Simulation summary

1. a-SiO₂ with an OH site density of 4.1 sites/nm², reaction O-H* + Mo(cht)(CO)3 → O-Mo(CO)3(cht·H)* (Mo(cht)(CO)3 = tricarbonyl(cycloheptatriene)molybdenum) at a full inhibitor layer of acetic acid (bound by AcOH + OH* → C2H3O2* + H2O; 3.4 per nm²), less one molecule per cell,, 1.45 nm² cell, gas at 10 Pa: transition-state theory on optB88-vdW//r²SCAN+rVV10 (remark: not checked against measurements; one patch of a glass that a learned potential made; the product can fall back, so it assumes a further step that takes 1 s; the slab has a lower form; with estimated vibrations) log10 of the net rate per site in s⁻¹ at 150 °C, ignoring competing reactions -7.1, log10 of the net rate per site in s⁻¹ at 250 °C, ignoring competing reactions -8.4, log10 of the net rate per site in s⁻¹ at 350 °C, ignoring competing reactions -9.3
2. a-Al₂O₃ with an OH site density of 7.2 sites/nm², reaction C4H11O3Si* + H* → C4H10 + H2O3Si* at a full inhibitor layer of butyltrihydroxysilane (bound by Si(nBu)(OH)3 + OH* → SiC4H11O3* + H2O; 3.6 per nm²), 1.11 nm² cell: transition-state theory on r²SCAN+rVV10 (remark: this method missed its lab check on layers' densities and losses; a higher saddle may lie on the way; one patch of a glass that a learned potential made; the slab has a lower form) log10 of the net rate per site in s⁻¹ at 150 °C, ignoring competing reactions -9.5, log10 of the net rate per site in s⁻¹ at 250 °C, ignoring competing reactions -5.3, log10 of the net rate per site in s⁻¹ at 350 °C, ignoring competing reactions -2.4, log10 of the net rate per site in s⁻¹ at 450 °C, ignoring competing reactions -0.3
3. β-Si₃N₄(0001) with 6.0 × 10¹⁴ cm⁻² OH and 6.0 × 10¹⁴ cm⁻² NH, reaction OH* + BuSH → SBu* + H2O (BuSH = butanethiol), 1.50 nm² cell, gas at 10 Pa: transition-state theory on r²SCAN+rVV10 (remark: this method missed its lab check on sticking probabilities; the slab has a lower form) log10 of the net rate per site in s⁻¹ at 150 °C, ignoring competing reactions -23.8, log10 of the net rate per site in s⁻¹ at 250 °C, ignoring competing reactions -19.6, log10 of the net rate per site in s⁻¹ at 350 °C, ignoring competing reactions -16.7, log10 of the net rate per site in s⁻¹ at 450 °C, ignoring competing reactions -14.6
4. a-HfO₂ with an OH site density of 6.7 sites/nm², reaction MoCl5 → MoCl4* + Cl* at a full inhibitor layer of 3-hexyne (bound by hexyne + H* → C6H11*; 2.5 per nm²), 1.19 nm² cell, gas at 10 Pa: transition-state theory on rev-vdW-DF2//r²SCAN+rVV10 (remark: not checked against measurements; an unconfirmed saddle; in the adsorbed product the ligand only bridges to the surface; includes a rearrangement of the surface; one patch of a glass that a learned potential made; the adsorbed precursor is ionized, so this holds only at about one per cell; the product can fall back, so it assumes a further step that takes 1 s; with estimated vibrations) log10 of the net rate per site in s⁻¹ at 250 °C, ignoring competing reactions -5.5, log10 of the net rate per site in s⁻¹ at 400 °C, ignoring competing reactions -5.7, log10 of the net rate per site in s⁻¹ at 550 °C, ignoring competing reactions -7.1
5. bare Ru(0001), reaction Hf(MeCp)2Me(OMe) → C14H19HfO* + H* (by C-H scission; Hf(MeCp)2Me(OMe) = methoxo(methyl)bis(methylcyclopentadienyl)hafnium) at a full inhibitor layer of trimethoxy(propyl)silane (bound by Si(nPr)(OMe)3 → SiC6H15O3* + ½ H2; 1.9 per nm²), less one molecule per cell,, 1.57 nm² cell, gas at 10 Pa: transition-state theory on rev-vdW-DF2//r²SCAN+rVV10 (remark: not checked against measurements; an unconfirmed saddle; assumes that the H is carried off; other bonds change too; with estimated vibrations) log10 of the net rate per site in s⁻¹ at 150 °C, ignoring competing reactions 1.7, log10 of the net rate per site in s⁻¹ at 250 °C, ignoring competing reactions 1.5, log10 of the net rate per site in s⁻¹ at 350 °C, ignoring competing reactions 0.6
6. clean (110) surface of tungsten, reaction HfCp2Me2 → C12H15Hf* + H* (by C-H scission; HfCp2Me2 = bis(cyclopentadienyl)dimethylhafnium), 1.13 nm² cell, gas at 10 Pa: transition-state theory on rev-vdW-DF2//r²SCAN+rVV10 (remark: this method missed its lab check on sticking probabilities; a higher saddle may lie on the way; a lower path may exist; other bonds change too; the adsorbed molecule has a nearly broken bond; with estimated vibrations) log10 of the net rate per site in s⁻¹ at 150 °C, ignoring competing reactions -16.1, log10 of the net rate per site in s⁻¹ at 250 °C, ignoring competing reactions -10.5, log10 of the net rate per site in s⁻¹ at 350 °C, ignoring competing reactions -6.6, log10 of the net rate per site in s⁻¹ at 450 °C, ignoring competing reactions -3.9
7. clean (110) surface of molybdenum, reaction MoO2Cl2 → MoO2Cl* + Cl* at a full inhibitor layer of (dimethylamino)trimethylsilane (bound by SiMe3(NMe2) → SiC5H14N* + ½ H2; 2.0 per nm²), 1.54 nm² cell, gas at 10 Pa: transition-state theory on optB88-vdW//r²SCAN+rVV10 (remark: not checked against measurements; an upper limit; the inhibitors move aside, over an unknown barrier; with estimated vibrations) log10 of the net rate per site in s⁻¹ at 250 °C, ignoring competing reactions 4.2, log10 of the net rate per site in s⁻¹ at 400 °C, ignoring competing reactions 4.2, log10 of the net rate per site in s⁻¹ at 550 °C, ignoring competing reactions 4.1